Computed values

* Fe4/Cu(100), lowest in energy among the flat-lying isomers: r²SCAN+rVV10 shortest Fe-Fe internuclear distance in the cluster 2.34 Å, shortest bond length to surface Cu 2.40 Å, Bader net charge on the supported cluster (positive = electron-deficient) 0.78 e, net spin magnetization of the cluster by Hirshfeld partitioning 12.8 Bohr magnetons, metal–support adhesion energy of the whole cluster, with the free cluster held in its adsorbed shape (positive if bound) 8.57 eV